First-principles data

Calculations on Cl substituting for Se (site 2 of 3) in Y6AsSe5 (space group C2/m) (1 in 15) with HSEsol yield a near-Fermi-level density of states (DOS, window half-width ≈ 0.4 eV) of 0.395 states/eV per atom.